First-principles data

Formula  Space group  Method  Long-wavelength refractive index  High-frequency dielectric constant  n(589 nm)  Δn(λ → ∞)  Birefringence Δn at 589 nm  Abbe's number
GdPdSbO6  P312  r2SCAN shifted to the HSE06 gap  2.19  4.81  2.28  0.141  0.167  18
K3Y(BO3)2  Pnnm  r2SCAN shifted to the HSE06 gap  1.62  2.64  1.64  0.035  0.036  57